Q: What does rev-vdW-DF2 give for a vertical stack of monolayer InSe (top) and polar monolayer α-In2Se3 (bottom) (1×1 on 1×1 cells, the polar layer strained to fit, the polar layer's dipole away from InSe, which lies on its sixfold side) (remark: not checked against measurements; sensitive to the choice of valence shells)?
A: The interlayer binding energy per unit area is 17.22 meV/Å² and the interlayer distance between facing atomic planes is 2.910 Å.

Task: estimate the r2SCAN on HSE06 geometries result for a S_O center in HfZrO4 (space group Pc, monoclinic) (polar orthorhombic phase, Hf and Zr in alternate (001) planes, charge +1, spin 1/2, on the O site with 2 Hf and 1 Zr at a mean 2.11 Å, about C1 symmetry, nucleus: O with 2 Zr at 2.14 to 2.28 Å and 2 Hf at 2.15 to 2.30 Å, 2.75 Å from the atom with the most spin) (remark: this charge is never the stable one; in a test radical the isotropic part was over 25% off the all-electron value).
Answer: ¹⁷O Fermi contact term -18.5 MHz and anisotropic part b of the ¹⁷O hyperfine interaction (A∥ = a_iso + 2b) -9.85 MHz

Q: What does HSE06 give for a K_Ga center in zinc-blende GaP?
A: The zero-phonon line energy E_ZPL for capture of a hole by the defect with charge -2 is 1.20 eV, the Franck–Condon relaxation energy on hole trapping by the -2 charge state is 0.36 eV, the mean phonon energy Eph for capture of a hole by the -2 charge state is 23 meV, the Huang–Rhys factor S (lower bound, hole capture, q = -2) is 15.6, the classical nonradiative hole-trapping barrier (defect charge -2 before capture) is 0.49 eV and the peak photon energy emitted if hole capture by the -2 charge state is radiative is 0.84 eV.

Q: What does rev-vdW-DF2 with HSE06 band edges give for an Au_In center in InAlP2 (space group P-4m2, tetragonal) (with the pure elements as reservoirs) (remark: not checked against measurements)?
A: The formation energy for EF in the middle of the band gap is 1.58 eV and the thermodynamically stable charge state at EF = E_VBM + Eg/2 is -1 e.

Q: What does transition-state theory with Eckart tunneling on ωB97M-V//ωB97X-D3(BJ) give for the gas-phase ligand exchange Ir(hfac)(CO)2 + SiH3N(CH3)2 → Ir(N(CH3)2)(CO)2 + SiH3OC(CF3)(CHC(CF3)(O)) (hfac: hexafluoroacetylacetonate) (remark: not checked against measurements; a far lower saddle may exist)?
A: The log10 of the reaction efficiency k/k_coll at 100 °C in the high-pressure limit is -16.9, the log10 of the reaction efficiency k/k_coll at 200 °C in the high-pressure limit is -13.6, the log10 of the reaction efficiency k/k_coll at 300 °C in the high-pressure limit is -12.5 and the log10 of the reaction efficiency k/k_coll at 400 °C in the high-pressure limit is -11.8.

Task: estimate the ωB97M-V//ωB97X-D3(BJ) result for the gas-phase dissociative electron attachment e⁻ + Hf(NMe2)3(OAc) → Hf(NMe2)2(OAc)⁻ + NMe2 (remark: not checked against measurements).
Answer: thermochemical threshold Eth(0 K) 3.90 eV

Task: estimate the PBEsol on r2SCAN geometries result for a Sb_B center in ZrB2 (space group P6/mmm, hexagonal) (rich limits set by the pure elements or spontaneous vacancies, ignoring other compounds) (remark: not checked against measurements; may not be converged with the cell's size).
Answer: Sb impurity formation energy in the Zr-rich limit, referenced to bulk Sb 5.73 eV and Sb impurity formation energy in the B-rich limit, referenced to bulk Sb 7.35 eV

Q: What does rev-vdW-DF2 give for the reaction H2* → 2 H* on Ru(0001) precovered with 3.1 Me-amd per nm² (1.59 nm² cell, Me-amd: N,N'-dimethylacetamidinate) (remark: not checked against measurements; an adsorbed state may be short-lived)?
A: The ΔEr (each adsorbed species calculated separately) is -0.81 eV.

Task: estimate the LDA result for SnS2 under HfSSe (S-Hf-Se from the bottom), AbC AcB-stacked bilayer (sites lettered from the bottom, anions in capitals, strained to a common lattice) (remark: not checked against measurements).
Answer: computed bandgap energy 0.31 eV

Q: What does r²SCAN give for a Ga atom (bonded to 4 O; to 5 O without the defect; 2.05 Å from the defect) at an O vacancy (charge 0; the missing O was bonded to 3 Ga; nearest metals Ga at 1.5 Å, Ga at 1.6 Å, Ga at 2.1 Å, Ga at 3.3 Å and Ga at 3.4 Å) in non-crystalline In-Ga oxide of metal composition In:Ga = 1:5 (remark: such values missed their lab check; a learned potential made the glass; the sign means little, as η is near 1)?
A: The ⁷¹Ga C_Q is 20.4 MHz and the asymmetry ηQ of the quadrupole coupling tensor is 0.97.

Task: estimate the DD-PBE0 on HSE06 geometries result for Co on Ti's site in tetragonal SrTiO3 (space group I4/mcm) (charge -2, spin 3/2, about Ci symmetry, nucleus: Ti with 6 O at 1.81 to 2.05 Å, 3.86 Å from the atom with the most spin, mean of 4 alike) (remark: not checked against measurements; some of the distortion may be the host's own).
Answer: ⁴⁷Ti quadrupolar coupling constant -19.1 MHz

Task: estimate the r²SCAN result for an O atom (bonded to 1 In and 2 Ga; 3.22 Å from the defect) at interstitial H (charge -1; as H on metal; nearest metals In at 1.8 Å, Ga at 1.9 Å, Ga at 2.6 Å, In at 2.7 Å and Ga at 3.2 Å) in non-crystalline In-Ga oxide of metal composition In:Ga = 1:2 (remark: not checked against measurements; a learned potential made the glass; usually not the lowest form at this charge; without the cell's charged background, about 0.2 eV higher per unit of positive charge; with the core hole its sign may differ).
Answer: initial-state ΔBE(O 1s) vs. the O mean in the defect-free film -0.49 eV and initial-state contribution to the O 1s binding energy shift, referenced to the same atom with no defect present 0.05 eV

Task: estimate the PBEsol on HSE06 geometries result for the B_Ga-V_Ga associate in ZB GaAs (charge 0, spin 3/2, about Cs symmetry, nucleus: As with 4 Ga at 2.45 to 2.47 Å, 8.35 Å from the atom with the most spin) (remark: the ground state is unsure; not a gapped ground state in this method).
Answer: net unpaired spin inside the atomic Voronoi polyhedron 0.042 electrons

Q: What does HSE06 give for the H_i-O_i associate in monoclinic HfO2 (net spin 0 μB at charge +1 and 1 μB at charge 0, in a metastable form at charge 0) (remark: a lower electronic state was found; one charge is never the lowest (negative U); the host also self-traps holes; from an extrapolated curve; such barriers missed their lab check, and real ones can be far lower)?
A: The Marcus hole-capture barrier, q = 0 is 0.05 eV.

Q: What does harmonic transition-state theory on optB88-vdW//rev-vdW-DF2 give for the reaction Rh(CH2CHCH2)* → Rh* + CH2CHCH2* on Rh(100) (remark: the same calculation in rev-vdW-DF2 missed its lab check on barriers; an earlier saddle may be higher)?
A: The log10 of the forward rate constant in s⁻¹ at 200 °C is 10.4, the log10 of the forward rate constant in s⁻¹ at 300 °C is 10.8, the log10 of the forward rate constant in s⁻¹ at 400 °C is 11.1 and the log10 of the reverse rate constant in s⁻¹ at 300 °C, per site at unit coverages is 9.9.

Task: estimate the r2SCAN ΔSCF on r2SCAN+rVV10 geometries result for a surface Al atom (bonded to H and 3 O; 0.6 Å above the adsorbate-free surface's top heavy atom) beside the adsorbed product of the step H2 → H* + H* (H2 dissociates at a bond to H) on clean α-Al2O3(0001) (coverage 0.73 per nm²) (remark: its calibration, in a metal, may not carry over; the product may have lower forms).
Answer: binding energy Eb of the aluminum 2p3/2 level with respect to the vacuum level of the surface without adsorbates (calibrated to one measured line) 78.07 eV

Q: What does r2SCAN+rVV10 give for one H2O molecule in amorphous MgSiO3 (at one cell's lowest site, centred 2.45 Å from the nearest atom of the undisturbed glass, closest contact H to O 1.81 Å, at rest) (remark: a learned potential made the glass; bonds of the glass change; for the intact gas, which may also react with the glass)?
A: The harmonic vibrational frequency of the guest's 7th highest mode with the glass atoms frozen is 330 cm-1, the harmonic vibrational frequency of the guest's 8th highest mode with the glass atoms frozen is 250 cm-1 and the harmonic vibrational frequency of the guest's 9th highest mode with the glass atoms frozen is 190 cm-1.

Task: estimate the HISS result for an O vacancy with 2 N in place of 2 O beside it near the interface of amorphous SiO2 on amorphous InGaZnO4 (0.8 Å into the amorphous InGaZnO4 from interface 1) (remark: one site in one model; a metastable level in HSE06; involves a charge at which two N have bonded as N2 or its anion; includes a wider rearrangement of the stack; an unsure charge correction; its depth differs with its charge; the same calculation in HSE06 missed its lab check).
Answer: ε(+2/+1) − E_VBM, a-InGaZnO4 1.48 eV

Q: What does PBEsol give for a 6-atom Re cluster on bare AlN(10-10) (lowest form found, unreacted with the surface) (remark: the same calculation in r2SCAN+rVV10 missed its lab check; a larger cell may hold a lower, longer shape; the flat form isn't level)?
A: The energy per atom to break the cluster up completely into isolated adatoms on the surface is 2.91 eV, the energy cost of splitting off one atom as an isolated adatom is 4.47 eV, the excess energy per atom relative to the bulk metal is 2.47 eV, the Eb = (E_slab + n E_atom − E_cluster/slab)/n is 6.32 eV, the fragmentation energy into adsorbed clusters of 4 and 2 atoms is 4.30 eV and the fragmentation energy into adsorbed clusters of 3 and 3 atoms is 5.15 eV.

Q: What does binary-encounter-Bethe (BEB) theory on G0W0 levels//ωB97X-D3(BJ) give for gaseous Nb(NMe2) (name: (dimethylamido)niobium) (remark: not checked against measurements)?
A: The maximum of the total ionization cross section σ_ion(E) for electron collisions is 16.8 Å² and the electron impact energy at maximum σ_ion is 62 eV.

Q: What does r2SCAN on HSE06 geometries give for a Ni_Ti center in anatase TiO2 (space group I41/amd, tetragonal) (charge -1, spin 1/2, about D2d symmetry, nucleus: O with 2 Ti at 1.86 to 1.93 Å and 1 Ni at 1.98 Å, 1.98 Å from the atom with the most spin, mean of 4 alike) (remark: in a test radical the isotropic part was over 25% off the all-electron value)?
A: The ¹⁷O Fermi contact term is -44.2 MHz and the anisotropic part b of the ¹⁷O hyperfine interaction (A∥ = a_iso + 2b) is -5.97 MHz.

Q: What does r2SCAN+rVV10//rev-vdW-DF2 give for CH3OH* dissociation to CH3O* + H* over Si-terminated HfSi(210) (lattice constants b < c < a) (remark: the same calculation in rev-vdW-DF2 missed its lab check)?
A: The Ea from the adsorbed reactant is 0.59 eV and the ETS − E(gas-phase reactant) is -0.68 eV.

Task: estimate the PBEsol result for Ti diffusion in bulk Mo (remark: the same calculation in r2SCAN missed its lab check).
Answer: Q (formation + migration) 4.38 eV

Q: What does ωB97X-D3(BJ) give for the reactant complex of the gas-phase ligand exchange WH3Cl3 + AlH3 → WH4Cl2 + AlH2Cl (singlet)?
A: The relative entropy at 298 K and 1 bar (vs. separated reactants) is -143.1 J/(mol K), the length of the additional W-Al bond between the two reactants is 2.74 Å, the Mayer bond order of the additional W–Al bond between the two reactants is 0.46, the length of the additional H-Al bond between the two reactants is 1.80 Å, the Mayer bond order of the additional H–Al bond between the two reactants is 0.29 and the sum of Hirshfeld charges on the atoms of the first reactant is -0.05 e.

Task: estimate the PBEsol on r2SCAN geometries result for Li diffusing by the vacancy mechanism in Ta2AlC (space group P63/mmc, hexagonal) (on Al's site, paired with a vacancy of Al) (remark: not checked against measurements).
Answer: binding energy of the solute–vacancy pair (positive values mean binding) -0.13 eV

Q: What does HSE06 ΔSCF on r2SCAN+rVV10 geometries give for an Al atom (in C2H4Al; bonded to 2 C, and to 2 O of the surface) of the adsorbed product of the step O-AlEt2* → O-Al(CH2CH2)* + C2H6 (earlier: AlEt3 monomer binds at O-H and loses Et as C2H6) on low-cristobalite SiO2 (101) facet terminated by single silanols at 4.9/nm² (coverage 0.61 per nm²) (remark: not checked against measurements; the product may have lower forms)?
A: The Al 2p3/2 core-level shift relative to Al bonded to 3 C in gas-phase AlEt3 is 0.35 eV.

Q: What does rev-vdW-DF2 give for Pd in place of one Si atom 2.6 Å below the Si-terminated MnP-type RhSi(011) surface (axes b < a < c)?
A: The Pd z-coordinate relative to the top atoms of the clean slab (positive towards vacuum) is -2.28 Å, the off-site relaxation distance of palladium is 0.30 Å, the Pd–Si NN distance is 2.49 Å, the Pd–Rh NN distance is 2.62 Å, the Pd Bader charge is -0.33 e and the maximum displacement of the host atoms is 0.55 Å.

Task: estimate the r2SCAN molecular dynamics result for the recoil ejection of SiI from the surface of Si(100)-(2×1), with one H on each dimer atom, then modified (H replaced by I: 5.1 per nm²) (kick along the outward normal to the group SiI as a whole, which has 3 Si-Si bonds to the surface and whose Si lies 2.35 Å below the highest atom, 1.18 nm² cell at 0 K) (remark: not checked against measurements).
Answer: residual outward Ek of escaped Si (est., E_recoil = 28.13 eV) 1.37 eV and residual outward E_trans of escaped SiI (est., E_recoil = 33.15 eV) 24.30 eV

Task: estimate the r2SCAN+rVV10//rev-vdW-DF2 result for CpH adsorbed on Al/Cu-terminated η2-CuAl(001) (axes b < c < a) (remark: the same calculation in rev-vdW-DF2 missed its lab check).
Answer: surface binding energy of the adsorbate, Eb (negative if bound) -1.73 eV and formation energy relative to CH4(g) and H2(g) 5.03 eV

Task: estimate the r2SCAN+rVV10//rev-vdW-DF2 result for the reaction Co(tmeda)* + O* → Co(CH3N(CH3)CH2CHN(CH3)CH3)* + OH* on Co(0001) (tmeda: tetramethylethylenediamine) (remark: the same calculation in rev-vdW-DF2 missed its lab check).
Answer: Ea relative to separately adsorbed reactants 1.78 eV

Q: What does ωB97M-V/C-PCM//B3LYP-D4 give for the aqueous cleavage of the Si-Sb bond of Si(OH)3-SbH2 (a cluster model of antimony-doped silicon) by F⁻ (3 further explicit waters, etchant at 1 mol/L, associative path) (remark: this method missed its lab check)?
A: The relative Gibbs energy of the pre-reactive complex (25 °C, separated reactants as zero) is 7.2 kJ mol⁻¹, the Gibbs energy of activation Δ‡G for TS1 measured from the isolated reactants (formation of the Si-F bond, 25 °C) is 32.8 kJ mol⁻¹, the relative Gibbs energy of intermediate 1 (adduct, 25 °C, separated reactants = 0) is 3.6 kJ mol⁻¹, the G_rel of intermediate 2 after bond scission and attachment of a new group to the center (25 °C, reference: separated reactants) is -42.7 kJ mol⁻¹, the free energy of the third activated complex (H transfer) relative to the sum of the individual reactant free energies at 25 °C is -5.8 kJ mol⁻¹ and the product-complex free energy at 25 °C, referenced to the free reactants is -53.7 kJ mol⁻¹.

Q: What does PBEsol ΔSCF on r2SCAN+rVV10 geometries give for a Ga atom (in C2H6GaO; bonded to O and C, and to 2 O of the surface) of the adsorbed product of the step O-GaEt2* + H2O → O-GaEt(OH)* + C2H6 (earlier: GaEt3 binds at O-H and loses Et as C2H6) on hydroxyl-terminated beta-Ga2O3 (010) surface carrying 5.8 OH/nm² at terminal sites and 5.8 OH/nm² at bridging sites (coverage 0.73 per nm²) (remark: not checked against measurements; the product may have lower forms)?
A: The gallium 2p3/2 core-level binding-energy shift relative to gas-phase TEG Ga bonded to 3 C is -0.03 eV.